Simulation summary

compound & symmetry & case & theory & IP [eV] \\
\hline
H2 Ra2 Te1 & - & (101) thin film, approximately 8 Å thick, indexed in the ordered unit cell, with I on the outermost H sites & HSE06 & 4.56 \\
K3 O4 V1 & No. 121 & (100)-oriented surface, 8.3 Å thick layer & GGA-PBEsol & 5.02 \\
Pb1 Sn2 Te3 & No. 71 & (100)-oriented surface, 9.0 Å thick layer & WC & 4.46 \\
In2SnO5 & Cmcm & (001) surface, 15.7 Å film & HSE12 & 7.79 \\